Computed values

compound  symmetry  case  method  remark  work function Φ [eV]
Ti2Ge (10-10)  P-62m, No. 189  17.9 Å film  optPBE-vdW  -  4.10
MnSbTe  P3m1  sheet, 2 layers  LDA  doubtful  5.03
MnTaGe (10-10)  P-62m, No. 189  22.2 Å film  HSE06  doubtful  4.20
MoTaS2Se2  -  substitutional I on the S site (next to 2 Mo and 1 Ta) in a sheet, 1 in 12  r²SCAN+SOC  doubtful  5.60
Mn3P  Cmcm  (001) surface, 3.4 Å film  r²SCAN+rVV10  not the ground state  3.84
Ca3IrAl3Si2  P-62m  (10-10) surface, 17.8 Å film  PBEsol  -  2.94
InAu2Y  -  (11-20)-cut slab, about 9 Å thick (on the ordered crystal's own axes)  BEEF-vdW  -  4.25
NiCu2Sn4  C2/m  (010) surface, 10.3 Å film  r2SCAN  -  4.49
WTaN (100)  P4/nmm, No. 129  4.6 Å film  rev-vdW-DF2  -  4.35
Ga2Zn3Ag2 (100)  C2/m, No. 12  17.3 Å film  PBEsol  -  4.37
YTe2  P4/nmm  (100) surface, 11.0 Å film  PBEsol  -  5.15
HfSbSe4  C2/m, No. 12  freestanding sheet, 4 layers  optB88-vdW  -  6.12
NiCu2AsS4 (100)  I-42m, No. 121  13.0 Å film  r2SCAN  -  5.24
Cu2PdY3 (110)  P4/mmm, No. 123  7.3 Å film  HISS  -  3.19
ScRu2P2  I4/mmm  (100) surface, 4.0 Å film  PBEsol  -  4.69
Nb3Ti2N5 (010)  C2/m, No. 12  8.6 Å film  BLYP  -  2.46